Calculated properties

the Pt(111)/w-AlN(0001)/Pt(111) capacitor in short circuit (6 cation planes thick, fcc Pt strained to fit the film, abrupt single-domain model, at the interface that the polarization points away from) was studied in r2SCAN+rVV10 (remark: not checked against measurements; an electrode reconstructed), where its N(film)–Pt(electrode) contacts per unit interface area equals 12.0 per nm², its shortest distance from a film nitrogen atom to an electrode platinum atom equals 2.16 Å, its mean contact distance d(N_film–Pt_electrode) equals 2.17 Å, its Al(film)–Pt(electrode) contacts per unit interface area equals 28.0 per nm², its shortest distance from a film aluminum atom to an electrode platinum atom equals 2.78 Å and its mean contact distance d(Al_film–Pt_electrode) equals 3.00 Å. Within r2SCAN+rVV10, the Pt(111)/w-Al0.67Sc0.33N(0001)/Pt(111) capacitor in short circuit (8 cation planes thick, ordered alloy with zigzag chains of the rarer cation, fcc Pt strained to fit the film, abrupt single-domain model, with Mg in place of all the outermost cations at its top interface, polarized toward the top interface, polarity named as it started, at the interface that the polarization points toward) (remark: not checked against measurements; the film didn't stay uniform, so its phase and any polarization are only the starting ones; the film reconstructed here) is found to have a N(film)–Pt(electrode) contacts per unit interface area of 10.9 per nm², a shortest distance from a film nitrogen atom to an electrode platinum atom of 2.08 Å, a mean contact distance d(N_film–Pt_electrode) of 2.08 Å, a Mg(film)–Pt(electrode) contacts per unit interface area of 25.3 per nm², a shortest distance from a film magnesium atom to an electrode platinum atom of 2.64 Å and a mean contact distance d(Mg_film–Pt_electrode) of 2.91 Å.